formula	case	functional	remark	piezoelectric stress constant e33 [C/m²]	piezoelectric stress constant e31 [C/m²]	piezoelectric stress constant e15 [C/m²]	e31,f [C/m²]
wurtzite AlN co-doped with Ca (8.33% of cation sites) and Zr (8.33% of cation sites)	zero stress, single Al₄₀Ca₄Zr₄N₄₈ SQS, monodomain state	r²SCAN+rVV10	not checked against measurements	1.73	-0.65	-0.36	-1.36
wurtzite Al₀.₆₇Sc₀.₃₃N doped with 2.08% Y on the cation sites	zero stress, single Al₃₁Sc₁₆YN₄₈ SQS, monodomain state	DFT (PBEsol)	not checked against measurements	2.73	-0.76	-0.26	-2.77